Computed values

According to DFT-r2SCAN, PdGeSb (P21/c) has an average QTAIM charge of Pd of -0.50 e, an average QTAIM charge of Ge of 0.27 e and an average QTAIM charge of Sb of 0.24 e.

According to DFT-r2SCAN, Pd2PtGe (Fmmm) has an average QTAIM charge of Pd of -0.11 e, an average QTAIM charge of Pt of -0.46 e and an average QTAIM charge of Ge of 0.68 e.

According to DFT-r2SCAN, L12 LaTl3 (Pm-3m) has an average QTAIM charge of La of 1.36 e and an average QTAIM charge of Tl of -0.45 e.

At the DFT-r2SCAN level, Na2Tl2IrO6 (C2/m) shows an average QTAIM charge of Na of 0.89 e, an average QTAIM charge of Tl of 1.37 e, an average QTAIM charge of Ir of 1.90 e and an average QTAIM charge of O of -1.07 e.

At the DFT-r2SCAN level, Sc4PdCu2In (R-3m) shows an average QTAIM charge of Sc of 1.50 e, an average QTAIM charge of Pd of -2.08 e, an average QTAIM charge of Cu of -1.27 e and an average QTAIM charge of In of -1.36 e.

At the DFT-r2SCAN level, CsGeH3 (Pnma) shows an average QTAIM charge of Cs of 0.82 e, an average QTAIM charge of Ge of 0.54 e and an average QTAIM charge of H of -0.45 e.

According to r²SCAN+U, SrZnCo2F8 (P2/m) has an average QTAIM charge of Sr of 1.72 e, an average QTAIM charge of Zn of 1.53 e, an average QTAIM charge of Co of 1.55 e and an average QTAIM charge of F of -0.79 e.

According to DFT-r2SCAN, Ag2FeGeSe4 (Pmn21) has an average QTAIM charge of Ag of 0.35 e, an average QTAIM charge of Fe of 0.96 e, an average QTAIM charge of Ge of 1.00 e and an average QTAIM charge of Se of -0.66 e.

According to DFT-r2SCAN, La2MoO6 (P21/c) has an average QTAIM charge of La of 2.21 e, an average QTAIM charge of Mo of 2.83 e and an average QTAIM charge of O of -1.21 e.

At the DFT-r2SCAN level, Ni5AlP (P4/mmm) shows an average QTAIM charge of Ni of -0.34 e, an average QTAIM charge of Al of 2.02 e and an average QTAIM charge of P of -0.34 e.

According to r²SCAN+U+rVV10, K2Ni(CO3)2·4H2O (P21/c) has an average QTAIM charge of K of 0.88 e, an average QTAIM charge of Ni of 1.40 e, an average QTAIM charge of H of 0.64 e, an average QTAIM charge of C of 2.35 e and an average QTAIM charge of O of -1.30 e.

At the DFT-r2SCAN level, Ca3AuGa3Sn2 (P-62m) shows an average QTAIM charge of Ca of 1.36 e, an average QTAIM charge of Au of -1.28 e, an average QTAIM charge of Ga of -0.10 e and an average QTAIM charge of Sn of -1.25 e.

According to DFT-r2SCAN, Ca5MgAg6 (Immm) has an average QTAIM charge of Ca of 1.33 e, an average QTAIM charge of Mg of 1.47 e and an average QTAIM charge of Ag of -1.36 e.

According to DFT-r2SCAN, Nb3VSe6 (P6322) has an average QTAIM charge of Nb of 1.37 e, an average QTAIM charge of V of 1.31 e and an average QTAIM charge of Se of -0.91 e.

According to DFT-r2SCAN, MoCoP (Pnma) has an average QTAIM charge of Mo of 0.83 e, an average QTAIM charge of Co of -0.02 e and an average QTAIM charge of P of -0.81 e.

At the DFT-r2SCAN level, Ni3CuN (Pm-3m) shows an average QTAIM charge of Ni of 0.40 e, an average QTAIM charge of Cu of 0.02 e and an average QTAIM charge of N of -1.24 e.

According to DFT-r2SCAN, TlInF3 (I4/mmm) has an average QTAIM charge of Tl of 0.87 e, an average QTAIM charge of In of 1.54 e and an average QTAIM charge of F of -0.80 e.

According to DFT-r2SCAN, TlRu(HF2)F4 (P1) has an average QTAIM charge of Tl of 0.94 e, an average QTAIM charge of Ru of 2.19 e, an average QTAIM charge of H of 0.74 e and an average QTAIM charge of F of -0.65 e.

According to r²SCAN+rVV10, C11H8Cl2N2OS (P-1) has an average QTAIM charge of C of 0.26 e, an average QTAIM charge of H of 0.14 e, an average QTAIM charge of O of -1.22 e, an average QTAIM charge of N of -1.33 e, an average QTAIM charge of S of 0.39 e and an average QTAIM charge of Cl of -0.24 e.

At the r²SCAN+rVV10 level, Tl2InAlSe4 (C2) shows an average QTAIM charge of Tl of 0.59 e, an average QTAIM charge of In of 1.14 e, an average QTAIM charge of Al of 2.22 e and an average QTAIM charge of Se of -1.13 e.

According to DFT-r2SCAN, V6Mo5Ru (Immm) has an average QTAIM charge of V of 0.73 e, an average QTAIM charge of Mo of -0.59 e and an average QTAIM charge of Ru of -1.42 e.

According to r²SCAN+rVV10, Rb6I2Br3 (C2/m) has an average QTAIM charge of Rb of 0.79 e, an average QTAIM charge of I of -0.84 e and an average QTAIM charge of Br of -0.86 e.

According to DFT-r2SCAN, YbAmO4 (R-3m) has an average QTAIM charge of Yb of 2.19 e, an average QTAIM charge of Am of 2.47 e and an average QTAIM charge of O of -1.16 e.

At the DFT-r2SCAN level, Sc5AuAl4 (P4/mmm) shows an average QTAIM charge of Sc of 1.37 e, an average QTAIM charge of Au of -1.81 e and an average QTAIM charge of Al of -1.26 e.